Calculated properties

the gas-phase reaction Nb(NtBu)(NEt2)3 + SiH4 → Nb(NtBu)H(NEt2)2 + SiH3(NEt2) was studied in ωB97M-V//PBE0-D3(BJ) (remark: not checked against measurements), where its reaction enthalpy at 298 K equals 44.8 kJ/mol, its ΔG (298 K, 1 bar) equals 30 kJ/mol, its ΔG (500 K, 1 bar) equals 18 kJ/mol and its ΔG (700 K, 1 bar) equals 6 kJ/mol.
the reaction Ti(CH3CH(CH2)CH3)(N(CH3)2)2Cl* → Ti(CH3C(CH2)CH3)(N(CH3)2)2Cl* + H* on Al-terminated γ-TiAl(110) was studied in harmonic transition-state theory on RPBE//rev-vdW-DF2 (remark: further bonds break past the saddle), where its 200 °C forward rate constant, log10(k/s⁻¹) equals -0.8, its 300 °C forward rate constant, log10(k/s⁻¹) equals 1.7, its 400 °C forward rate constant, log10(k/s⁻¹) equals 3.4 and its log10 of the reverse rate coefficient in s⁻¹ per surface site at 300 °C, for unit coverages of the reacting species equals 4.4.
the reaction W(CH2)* → W* + CH2* on Si-terminated tetragonal WSi2(112) was studied in RPBE//rev-vdW-DF2 (remark: this method puts whole depositions too far uphill; the surface itself rearranges), where its surface reaction energy ΔE, each adsorbate in its own cell equals 0.54 eV.
Cl2 (one molecule) on hexagonal bilayer SiO2 (free-standing, no defects) (at the top of the permeation barrier) was studied in r2SCAN+rVV10, where its ω_max of the guest (harmonic, fixed sheet) equals 546 1/cm, its 2nd largest harmonic wavenumber from the guest-only partial Hessian (sheet frozen) equals 270 1/cm, its 3rd largest harmonic wavenumber from the guest-only partial Hessian (sheet fixed) equals 265 1/cm, its ω_harm of the guest (frozen membrane, 4th highest mode) equals 166 1/cm and its ω_harm of the guest (frozen membrane, 5th highest mode) equals 161 1/cm.